* Cr₃N₂, (0001)-cut slab, about 7 Å thick: r2SCAN mean density of states in a window of roughly ±0.2 eV centred on EF 0.904 states/eV per atom
* beryllium monoxide in Pm-3n: GW (G0W0@r2SCAN) theoretical widest band gap in the vicinity of the Fermi level 7.899 eV, theoretical energy gap between occupied and unoccupied states 7.899 eV; vs measured: BeO (adamantine): band gap = 10.5 eV (300 K)
* Li₂FeCoO₄ in Imm2: PBEsol net spin moment 0.1 μB per atom
* lanthanum iron oxide (11-20) surface in R-3c, 8.2 Å film: HISS largest local magnetic moment (spin contribution) 4.032 μB
* Cs₂KInF₄ in Cm: TASK electron effective mass m* 1.25 m_0
* PtAg₃, (11-20)-cut slab, about 8 Å thick ({110} on the underlying cubic axes), with Cu for the outermost Ag: PBEsol work function Φ 4.7 eV
* CoNi3CuAl5 in P4mm, neutral Ni-on-Cu antisite, 40-atom cell: r2SCAN mean density of states in a window of roughly ±0.4 eV centred on EF 0.368 states/eV per atom, spin polarization ratio near the Fermi energy 1.74 %, total spin moment ms of the cell 2.777 μB, largest local magnetic moment (spin contribution) 0.793 μB
* CaLaO₄ (010) surface in Cm, 4.0 Å film: HLE17 theoretical band gap Eg 0.0 eV
* Cd₂ZnS₂Se in Cm: HSE06 theoretical widest band gap in the vicinity of the Fermi level 1.885 eV, theoretical energy gap between occupied and unoccupied states 1.885 eV
* Ca₂CdI₆ in C2/m, freestanding sheet, 1 layer: r2SCAN+D3(BJ)-ATM theoretical band gap Eg 3.3 eV
* triclinic CaGe₂O₅: PBEsol formation enthalpy -2.2 eV/atom
* Ta5Rh4Pt in P4/mmm, (101) surface, 8.4 Å film: PBEsol work function Φ 4.2 eV